DFT results

(010)-oriented orthorhombic tin monosulfide surface (Pnma, orthorhombic), 6.0 Å thick film; SevenNet-0 (machine-learned potential); surface energy σ: 0.34 J/m²
B2CTe (R3m, rhombohedral); rVV10; lattice parameter along the a axis: 3.115 Å; unit cell dimension c: 18.68 Å; crystal density: 5.118 g/cc; mean NN distance: 1.804 Å; average interlayer spacing: 6.225 Å
Hf9Si9C16P2 (Cm, monoclinic), two dopants in close proximity; SevenNet-l3i5 (machine-learned potential); E_int of the pair (< 0 for attraction): 2.877 eV
Pd6ZnPb (P4/mmm, tetragonal), neutral Pd vacancy (V_Pd) (site 2 of 2), 32 atoms per supercell, pure elements as reference; r2SCAN; formation energy: 1.02 eV